DFT results

r2SCAN+rVV10 predicts that amorphous Hf85Ti15 oxide (remark: a learned potential made the glass; this method failed its lab check; its conductivities tend to be low) has a Allen-Feldman thermal conductivity (100 K) of 0.411 W/(m K), a Allen-Feldman thermal conductivity (150 K) of 0.577 W/(m K), a Allen-Feldman thermal conductivity (200 K) of 0.707 W/(m K), a Allen-Feldman thermal conductivity (250 K) of 0.804 W/(m K), a Allen-Feldman thermal conductivity (400 K) of 0.962 W/(m K) and a Allen-Feldman thermal conductivity (500 K) of 1.01 W/(m K). r2SCAN+rVV10 gives amorphous Ge₂₀As₁₉Se₃₇S₂₄ (remark: a learned potential made the glass; this method failed its lab check; its conductivities tend to be low) a Allen-Feldman thermal conductivity (100 K) of 0.139 W/(m K), a Allen-Feldman thermal conductivity (150 K) of 0.150 W/(m K), a Allen-Feldman thermal conductivity (200 K) of 0.155 W/(m K), a Allen-Feldman thermal conductivity (250 K) of 0.157 W/(m K), a Allen-Feldman thermal conductivity (400 K) of 0.160 W/(m K) and a Allen-Feldman thermal conductivity (500 K) of 0.161 W/(m K). r2SCAN+rVV10 gives amorphous Si₄₈B₁₇C₂₄N₁₁ (2.307 g/cc) (remark: a learned potential made the glass; this method failed its lab check; its conductivities tend to be low) a Allen-Feldman thermal conductivity (100 K) of 0.394 W/(m K), a Allen-Feldman thermal conductivity (150 K) of 0.584 W/(m K), a Allen-Feldman thermal conductivity (200 K) of 0.711 W/(m K), a Allen-Feldman thermal conductivity (250 K) of 0.796 W/(m K), a Allen-Feldman thermal conductivity (400 K) of 0.926 W/(m K) and a Allen-Feldman thermal conductivity (500 K) of 0.965 W/(m K). r2SCAN+rVV10 predicts that amorphous Si oxynitride with 75% N (remark: a learned potential made the glass; this method failed its lab check; its conductivities tend to be low) has a Allen-Feldman thermal conductivity (600 K) of 1.67 W/(m K). r2SCAN+rVV10 predicts that amorphous Ge₃₆Sb₂₆Se₃₈ (remark: a learned potential made the glass; this method failed its lab check; its conductivities tend to be low) has a Allen-Feldman thermal conductivity (100 K) of 0.157 W/(m K), a Allen-Feldman thermal conductivity (150 K) of 0.166 W/(m K), a Allen-Feldman thermal conductivity (200 K) of 0.169 W/(m K), a Allen-Feldman thermal conductivity (250 K) of 0.171 W/(m K), a Allen-Feldman thermal conductivity (400 K) of 0.173 W/(m K) and a Allen-Feldman thermal conductivity (500 K) of 0.174 W/(m K). r2SCAN+rVV10 gives amorphous 43.1HfO₂·19.8Al₂O₃·37.1SiO₂ (remark: a learned potential made the glass; this method failed its lab check; its conductivities tend to be low) a Allen-Feldman thermal conductivity (600 K) of 0.905 W/(m K). r2SCAN+rVV10 predicts that amorphous Al71Mg29 oxide (remark: a learned potential made the glass; this method failed its lab check; its conductivities tend to be low) has a Allen-Feldman thermal conductivity (100 K) of 0.596 W/(m K), a Allen-Feldman thermal conductivity (150 K) of 0.944 W/(m K), a Allen-Feldman thermal conductivity (200 K) of 1.21 W/(m K), a Allen-Feldman thermal conductivity (250 K) of 1.39 W/(m K), a Allen-Feldman thermal conductivity (400 K) of 1.70 W/(m K) and a Allen-Feldman thermal conductivity (500 K) of 1.80 W/(m K). r2SCAN+rVV10 gives amorphous Ge₄₈Si₁₂Se₄₀ (remark: a learned potential made the glass; this method failed its lab check; its conductivities tend to be low) a Allen-Feldman thermal conductivity (600 K) of 0.242 W/(m K). r2SCAN+rVV10 predicts that amorphous 54In₂O₃·23Ga₂O₃·23SnO₂ (remark: a learned potential made the glass; this method failed its lab check; its conductivities tend to be low) has a Allen-Feldman thermal conductivity (600 K) of 0.884 W/(m K). r2SCAN+rVV10 predicts that amorphous Ge₄₀Te₃₇S₂₃ (remark: a learned potential made the glass; this method failed its lab check; its conductivities tend to be low) has a Allen-Feldman thermal conductivity (100 K) of 0.144 W/(m K), a Allen-Feldman thermal conductivity (150 K) of 0.152 W/(m K), a Allen-Feldman thermal conductivity (200 K) of 0.155 W/(m K), a Allen-Feldman thermal conductivity (250 K) of 0.157 W/(m K), a Allen-Feldman thermal conductivity (400 K) of 0.159 W/(m K) and a Allen-Feldman thermal conductivity (500 K) of 0.159 W/(m K). r2SCAN+rVV10 gives amorphous Si50K30P12Na8 oxide (remark: a learned potential made the glass; this method failed its lab check; its conductivities tend to be low) a Allen-Feldman thermal conductivity (100 K) of 0.332 W/(m K), a Allen-Feldman thermal conductivity (150 K) of 0.415 W/(m K), a Allen-Feldman thermal conductivity (200 K) of 0.470 W/(m K), a Allen-Feldman thermal conductivity (250 K) of 0.510 W/(m K), a Allen-Feldman thermal conductivity (400 K) of 0.584 W/(m K) and a Allen-Feldman thermal conductivity (500 K) of 0.612 W/(m K). r2SCAN+rVV10 gives amorphous 44.9La₂O₃·55.1HfO₂ (remark: a learned potential made the glass; this method failed its lab check; its conductivities tend to be low) a Allen-Feldman thermal conductivity (600 K) of 0.830 W/(m K).